Calculated properties

hexagonal TiCrP in P-62m by rSCAN → calculated band gap 0.00 eV
tetragonal PdCuAl4 in P4/mmm by MACE-MPA-0 (machine-learned potential) → ΔH_f -0.26 eV per atom
cubic CaSO4 in F-43m, -1% uniaxial strain along [111] by PBEsol+D3(BJ) → strain energy 0.125 meV/atom, uniaxial stress σ (positive in tension) -0.155 GPa
trigonal PbSiC2 in P3m1 by DFT-PBEsol → volume 14.0 Å3/atom
Al8P7As in Cm by rSCAN (remark: doubtful: it includes the strain energy of another functional's geometry) → ΔH_f -0.43 eV per atom
W2S3Se, sheet by PBEsol+SOC → calculated band gap 1.51 eV
LiInO2 in I41/amd, -3% biaxial strain in the (001) plane by DFT-PBEsol → static relative permittivity 18.2
hexagonal InBiO2 in P63/mmc by PBE+D3(BJ) (remark: doubtful: it includes the strain energy of another functional's geometry) → ΔH_f -0.90 eV per atom